Computed values

Crystal, Symmetry, Case, Functional, Result
Zn2SnSiO6, R3, "neutral Sn vacancy, 40-atom cell", PBE, average nearest-neighbor outward relaxation at the defect site -0.033 angstrom; largest displacement of a host atom 2.713 angstrom
HfMoCN, P3m1, "(11-20) surface, 4.5 Å film", PBEsol, surface energy 2.94 J m⁻²